Computed values

r2SCAN ΔSCF gives the Zr_Y-Si_Y associate in C-type yttrium oxide (charge 0, on the Y site with 6 O at 2.25 to 2.33 Å, atom: Zr with 6 O at 2.04 to 2.25 Å, part of the defect) (remark: such values missed their lab check, which had only other elements) an initial-state term of ΔEB(Zr 3d) (reference: Zr on the Y site, defect charge +1) of -0.61 eV.